First-principles data

A cadmium-for-gallium substitution (Cd_{Ga}) (9-fold site) in SrAu6Ga4 (P-6m2, No. 187) (1-in-12 replacement) was studied in DFT-r2SCAN, where its density of states within about 0.4 eV of the Fermi energy equals 0.320 states/eV per atom.